crystal  space group  method  CBM effective mass [m_e]
FrK<sub>4</sub>Br<sub>5</sub>  Immm, No. 71  r2SCAN+D3(BJ)  0.38